DFT results

Calculations on orthorhombic beryllium silicon nitride (temperature: 500) with r²SCAN yield a c-axis phonon thermal conductivity κph at T = 500 K (Boltzmann transport equation, r²SCAN meta-GGA) of 68.98 W/(m·K).